Simulation summary

[r²SCAN+U] Ac2CuO4 [I4/mmm]: ΔH_f = -2.87 eV per atom
[r²SCAN+rVV10] HfTeS [P2/m], (30-1) surface: surface energy = 0.24 J/m2
[HSE06] MgCd2Sb6 [F222]: calculated VBM–CBM gap = 0.58 eV
[r2SCAN] YSc2Zr [R-3m]: ΔH_f = 0.11 eV per atom